crystal & symmetry & system & theory & calculated band gap E$_g$ [eV] & lab value \\
\hline
cubic LaAlO$_3$ & - & ε$_{biax}$ = -2.25% in the (001) plane & HSE06@PBE & 4.7 & unstrained LaAlO3 (perovskite, R-3c): band gap = 5.6 eV \\
V$_2$NbN$_3$ & P$\bar{3}$m1, trigonal & - & PBEsol & 0.0 & - \\
alpha-cadmium sulfate & Pmn2_1, #31 & -3% uniaxial strain along [001] & PBE0@PBE & 5.7 & - \\
Al$_2$InGaSe$_6$ & R3, rhombohedral & external pressure of 6 GPa & r²SCAN+rVV10 & 1.1 & - \\
HCdOCl & P6$_3$mc, hexagonal & - & GW (G₀W₀@PBE) & 4.2 & - \\
InGa2P2As & P3m1 & at 4 GPa & WC & 0.4 & - \\
CrNb$_2$S$_6$ & - & 2D form & PBE & 0.0 & - \\
ScBN$_2$ & Pmm2, orthorhombic & - & r2SCAN & 0.6 & - \\